With HSE06-D3(BJ)//r²SCAN+rVV10, we obtain for the reaction Zr* + 4 F* + 2 pyridine(g) → Zr vacancy + ZrF4(py)2(g) (py = pyridine) at a top Zr atom (originally bonded to 6 F; already out on the surface, 6.4 Å from its lattice site) on fluorine-terminated m-ZrO2(-111) with a F surface density of 18.0 nm⁻² (in a rebuilt form of the surface, 1.33 nm² cell) (remark: not checked against measurements; the surface has many rebuilt forms, and lower ones may exist; the surface is metastable, as it has a lower form) an overall reaction energy per atom removed of 0.44 eV. Calculations on the reaction Hf* + 4 F* + C2H6(g) → Hf vacancy + HfF3(C2H5)(g) + HF(g) at a top Hf atom (originally bonded to 6 F) on HfF4(-111) (1.78 nm² cell) with RPBE//r²SCAN+rVV10 (remark: r2SCAN+rVV10 missed its lab check on which materials etch) yield an overall reaction energy per atom removed of 3.47 eV. Calculations on the reaction Zr* + 4 F* + SiBr4(g) → Zr vacancy + ZrF3Br(g) + SiFBr3(g) at a top Zr atom (originally bonded to 6 F) on amorphous ZrF4 model (1.39 nm² cell) with ωB97M-V//r²SCAN+rVV10 (remark: r2SCAN+rVV10 missed its lab check on which materials etch; one site of one small amorphous model) yield an overall reaction energy per atom removed of 2.65 eV. Calculations on the reaction Zr* + 4 F* + 3 H2O(g) → Zr vacancy + ZrF(OH)3(g) + 3 HF(g) at a top Zr atom (originally bonded to 6 F) on beta-ZrF4 (100) (1.54 nm² cell) with r²SCAN+rVV10 (remark: this method missed its lab check on which materials etch) yield an overall reaction energy per atom removed of 5.16 eV. With rev-vdW-DF2//r²SCAN+rVV10, we obtain for the etch reaction SnF4(s) + 2 CH3CN(g) → SnF4(CH3CN)2(g) of bulk solid phase of SnF4 in I4/mmm (remark: only r2SCAN+rVV10 has a lab check's verdict) an overall reaction energy per atom removed of 0.30 eV. With ωB97M-V//r²SCAN+rVV10, we obtain for the reaction Ga* + 3 F* + Ga(NMe2)3(g) → GaF2(NMe2)(g) + GaF(NMe2)2(g) at the added Ga atom (originally bonded to 6 F) on GaF3(01-12) with a single extra GaF3 formula unit (2.01 nm² cell) (remark: r2SCAN+rVV10 missed its lab check on which materials etch) an overall reaction energy per atom removed of 2.32 eV. With r²SCAN+rVV10, we obtain for the etch reaction CuCl(s) + Hdmae(g) → Cu(dmae)(g) + HCl(g) (dmae = 2-dimethylaminoethoxide) of bulk CuCl in F-43m an overall reaction energy per atom removed of 3.42 eV. With rev-vdW-DF2//r²SCAN+rVV10, we obtain for the reaction Al* + 3 F* + 2 iPrOH(g) → Al vacancy + AlF(OiPr)2(g) + 2 HF(g) at a top Al atom (originally bonded to 5 F) on α-AlF3(01-12) at its fivefold site (1.92 nm² cell) (remark: r2SCAN+rVV10 missed its lab check on which materials etch) an overall reaction energy per atom removed of 5.68 eV. Calculations on the reaction Zn* + 2 Cl* + HI(g) → Zn vacancy + ZnClI(g) + HCl(g) at a top Zn atom (originally bonded to 4 Cl) on (100) surface of δ-ZnCl2 (1.82 nm² cell) with rev-vdW-DF2//r²SCAN+rVV10 (remark: r2SCAN+rVV10 missed its lab check on which materials etch) yield an overall reaction energy per atom removed of 1.97 eV. Calculations on the etch reaction CaF2(s) + H2(g) → CaHF(g) + HF(g) of bulk CaF2 in Fm-3m with HSE06-D3(BJ)//r²SCAN+rVV10 (remark: only r2SCAN+rVV10 has a lab check's verdict) yield an overall reaction energy per atom removed of 6.67 eV. Calculations on the reaction Y* + 3 F* + HI(g) → Y vacancy + YF2I(g) + HF(g) at a top Y atom (originally bonded to 3 O and 3 F) on Y2O3(111) (bixbyite, Ia-3, fluorinated surface, 3.1 F/nm²) (1.94 nm² cell) with HSE06-D3(BJ)//r²SCAN+rVV10 (remark: r2SCAN+rVV10 missed its lab check on which materials etch) yield an overall reaction energy per atom removed of 8.47 eV. With rev-vdW-DF2//r²SCAN+rVV10, we obtain for the reaction Co* + 2 Cl* + 2 HNMe2(g) → Co(NMe2)2(g) + 2 HCl(g) at the added Co atom (originally bonded to 4 Cl) on CoCl2(10-14) with a single extra CoCl2 formula unit (1.49 nm² cell) (remark: r2SCAN+rVV10 missed its lab check on which materials etch; its electronic state is in doubt) an overall reaction energy per atom removed of 2.92 eV. Calculations on the reaction Al* + 3 F* + 3 iPrOH(g) → Al vacancy + Al(OiPr)3(g) + 3 HF(g) at a top Al atom (originally bonded to 3 F and 3 O) on fluorinated α-Al2O3(0001), with 10.2 F per nm² (in a rebuilt form of the surface, 1.37 nm² cell) with rev-vdW-DF2//r²SCAN+rVV10 (remark: r2SCAN+rVV10 missed its lab check on which materials etch; the surface has many rebuilt forms, and lower ones may exist) yield an overall reaction energy per atom removed of 5.50 eV. Calculations on the reaction Ni* + 2 Cl* + Hacnac(g) → Ni vacancy + NiCl(acnac)(g) + HCl(g) (acnac = 4-iminopent-2-en-2-olate) at a top Ni atom (originally bonded to 5 Cl) on NiCl2 surface with (10-14) orientation (1.44 nm² cell) with HSE06-D3(BJ)//r²SCAN+rVV10 (remark: r2SCAN+rVV10 missed its lab check on which materials etch; another spin state is close in energy) yield an overall reaction energy per atom removed of 2.95 eV. Calculations on the reaction Co* + 2 F* + SiCl4(g) → Co vacancy + CoFCl(g) + SiFCl3(g) at a top Co atom (originally bonded to 5 F) on CoF2(110) (1.25 nm² cell) with RPBE//r²SCAN+rVV10 (remark: r2SCAN+rVV10 missed its lab check on which materials etch; its electronic state is in doubt) yield an overall reaction energy per atom removed of 1.02 eV. Calculations on the reaction Pb* + 2 F* + 2 C2H6(g) → Pb vacancy + Pb(C2H5)2(g) + 2 HF(g) at a top Pb atom (originally bonded to 7 F) on beta-PbF2 (111) (1.35 nm² cell) with rev-vdW-DF2//r²SCAN+rVV10 (remark: r2SCAN+rVV10 missed its lab check on which materials etch; may include a rearrangement of the surface; the vacancy's form may be peculiar to r2SCAN+rVV10) yield an overall reaction energy per atom removed of 6.46 eV.